When the (100) Ca5LaN4 surface (space group C2/m) (22.7 Å thick film) is calculated with r2SCAN, the vacuum work function is 3.12 eV.

We ran r2SCAN+SOC on the (010) Ba4Sr3Ca2 surface (space group C2/m) (10.0 Å thick film) and found that its vacuum work function is 2.51 eV.

When the (101) Hf2Au3 surface (space group P4/nmm) (10.2 Å thick film) is calculated with MGGAC, the vacuum work function is 3.91 eV.

We ran r2SCAN+SOC on the (110) ordered Ta0.8Nb0.2Mo surface (space group P4/mmm) (9.0 Å thick film) and found that its vacuum work function is 4.62 eV.